Compound & Space group & System & Theory & Remark & Surface energy [J/m²] & measured \\
\hline
GeSiO$_{4}$(100) slab & P$\bar{4}$2$_{1}$m & 6.5 Å film & DFT (PBEsol) & - & 1.16 & - \\
γ-copper(I) chloride(110) slab & - & 5.6 Å film & PET-OMAD-S (machine-learned potential) & - & -0.03 & - \\
Au3Bi & Pmmn & (100) surface, 9.3 Å film & DFT (PBEsol) & doubtful: it includes the strain energy of another functional's geometry & 0.87 & - \\
NaAuSe & P63/mmc & (11-20) surface, 8.8 Å film & revPBE+D3 & doubtful: it includes the strain energy of another functional's geometry & 0.50 & - \\
CrNiTe2 & Imm2 & (010) surface, 5.7 Å film & DFT (PBEsol) & doubtful: it includes the strain energy of another functional's geometry & 1.10 & - \\
bcc tantalum(001) slab & - & 11.5 Å film & PET-OMat-S (machine-learned potential) & - & 2.51 & Ta (bcc, Im-3m): mean surface energy 2.9 J/m² (best value, extrapolated to 0 K) \\
RuOsB$_{4}$(110) slab & Pmm2 & 7.3 Å film & DFT (r2SCAN) & - & 2.20 & - \\
CuPt-ordered Ga$_{2}$PAs(11$\bar{2}$0) slab & - & 3.9 Å film & DFT (r2SCAN) & doubtful: it includes the strain energy of another functional's geometry & 0.62 & - \\
GaInN$_{2}$(11$\bar{2}$0) slab & R$\bar{3}$m & 4.7 Å film & DFT (PBEsol) & - & 1.82 & - \\
palladium diselenide(100) slab & Pa$\bar{3}$ & 9.5 Å film & PW91 & doubtful: it includes the strain energy of another functional's geometry & 0.09 & - \\
Ga4AlP5 & I-4 & (100) surface, 17.4 Å film & DFT (r2SCAN) & doubtful: it includes the strain energy of another functional's geometry & 1.40 & - \\
HInO$_{2}$(100) slab & Pmn2$_{1}$ & 13.3 Å film & DFT (PBE) & - & 1.09 & - \\
scheelite zirconium germanate(001) slab & - & 10.5 Å film & DFT (PBE) & doubtful: it includes the strain energy of another functional's geometry & 0.78 & - \\
Cu2O & Pn-3m & (111) surface, 9.8 Å film & PBE+D3 & doubtful: it includes the strain energy of another functional's geometry & 1.09 & - \\
NbTa$_{5}$(100) slab & P2/m & 5.7 Å film & PET-OMAD-S (machine-learned potential) & - & 2.82 & - \\
isoferroplatinum (FePt$_{3}$) & - & (111) surface, 6.7 Å film & DFT (PBEsol) & not the ground state & 1.92 & - \\
wurtzite aluminum phosphide(11$\bar{2}$0) slab & P6$_{3}$mc & 15.5 Å film & DFT (r2SCAN) & doubtful: it includes the strain energy of another functional's geometry & 0.94 & - \\
rosiaite (lead metaantimonate) & - & (11$\bar{2}$0) surface, 5.4 Å film & DFT (r2SCAN) & doubtful: it includes the strain energy of another functional's geometry & 0.98 & - \\
wurtzite ZnSe & P63mc & (10-10) surface, 13.8 Å film & DFT (PBEsol) & - & 0.37 & ZnSe (F-43m): surface energy 0.6 J/m² ((110) face, fracture energy, fracture experiments) \\
NiPdSi$_{2}$(010) slab & Pmc2$_{1}$ & 5.8 Å film & DFT (PBE) & doubtful: it includes the strain energy of another functional's geometry & 1.67 & - \\
Al$_{3}$P$_{2}$As(100) slab & Imm2 & 7.8 Å film & PBE+D3 & doubtful: it includes the strain energy of another functional's geometry & 1.00 & - \\
InBP2 & R3m & (11-20) surface, 5.4 Å film & DFT (PBE) & - & 0.07 & - \\
FeMn(110) slab & Pm$\bar{3}$m & 5.9 Å film & rSCAN & doubtful: it includes the strain energy of another functional's geometry & 2.66 & - \\
In2PSb & P3m1 & (11-20) surface, 4.4 Å film & DFT (PBE) & doubtful: it includes the strain energy of another functional's geometry & 0.31 & - \\
NbTiO$_{4}$(100) slab & I$\bar{4}$m2 & 5.9 Å film & BLYP & doubtful: it includes the strain energy of another functional's geometry & 0.60 & - \\
CdPb & R-3m & (11-20) surface, 6.8 Å film & MACE-MPA-0 (machine-learned potential) & - & 0.29 & - \\
hcp ruthenium(0001) slab & P6$_{3}$/mmc & 8.6 Å film & PBEsol+SOC & doubtful: it includes the strain energy of another functional's geometry & 3.07 & - \\
MnCuSe$_{2}$(11$\bar{2}$0) slab & R$\bar{3}$m & 3.7 Å film & PET-OMat-S (machine-learned potential) & - & 0.17 & - \\
chalcopyrite copper indium sulfide(110) slab & I$\bar{4}$2d & 7.9 Å film & CHGNet 0.3.0 (machine-learned potential) & - & 0.21 & - \\
WTaGe$_{2}$Si$_{2}$(010) slab & Amm2 & 4.6 Å film & DFT (LDA) & doubtful: it includes the strain energy of another functional's geometry & 2.13 & - \\
GaInNAs(11$\bar{2}$0) slab & R3m & 3.6 Å film & DFT (PBEsol) & - & 0.08 & - \\
dicopper antimonide(100) slab & P4/nmm & 6.1 Å film & PET-OMat-S (machine-learned potential) & - & 0.89 & - \\